[HSE06 hybrid DFT] ScAlP2 (P3m1, trigonal): calculated minimum direct band gap = 2.698 eV
[r2SCAN meta-GGA] AgSb3 (Pm-3m), on the lattice of AgBi3: calculated E_gap = 0.00 eV
[PBE+D3(BJ)] HfTiSn3S5Se5 (P3m1, trigonal), biaxially strained by -2.25% in the (0001) plane: V/N = 22.3 Å³ per atom
[PET-OMat-S (machine-learned potential)] ScGaB2N4 (P-42m, tetragonal): lowest zone-centre optic mode frequency (negative when imaginary) = 190.9 cm⁻¹
[GGA-PBE] ScNbC2 (R-3m): calculated E_gap = 0.00 eV
[MACE-MPA-0 (machine-learned potential)] TiSi3C4 (P-4m2): E_f = -0.15 eV atom⁻¹
[HSE03] YScAlN3 (P3m1, trigonal): calculated minimum direct band gap = 2.346 eV
[r2SCAN meta-GGA] CuZnO2 (P4/mmm, tetragonal): D(E) averaged from about 0.2 eV below to about 0.2 eV above EF = 0.377 states/eV per atom, mean magnitude of the group velocity on the Fermi surface = 4.550 10⁵ m/s
[GGA-PBEsol] CrTiNbN3 (P3m1), -1% biaxial strain in the (11-20) plane: D(E) averaged from about 0.2 eV below to about 0.2 eV above EF = 0.403 states/eV per atom, spin polarization near the Fermi level = -7.22 %, maximum site-projected spin moment = 2.162 Bohr magnetons, E_strained − E_unstrained = 3.526 meV per atom, mean biaxial stress (tension positive) = -5.840 GPa
[r2SCAN meta-GGA] CsVBr3 (P63/mmc, hexagonal), +4.5% biaxial strain parallel to (10-10), zero out-of-plane strain (remark: not the ground state): lowest zone-centre optic mode frequency (negative when imaginary) = 12.28 cm⁻¹
[r2SCAN meta-GGA] BiP3Se2Te4 (Imm2, orthorhombic): a-axis length = 4.080 Å, lattice constant b = 5.938 Å, lattice parameter c = 21.27 Å, ρ = 6.252 g/cm3, average nearest-neighbor distance = 2.786 Å
[HSE06 hybrid DFT] ZrSe2, two-dimensional crystal: E_vac − E_VBM = 6.00 eV